Calculated properties

## scandium trialuminide/6H-SiC(0001) stack
r2SCAN with HSE06 band edges results
remark: this method failed its lab check
electron Schottky barrier: 0.54 eV
hole Schottky barrier: 2.37 eV

## CuAu(101) on MgO(110) (rock salt structure)
r2SCAN+rVV10 with HSE06 band edges results
electron Schottky barrier: 3.48 eV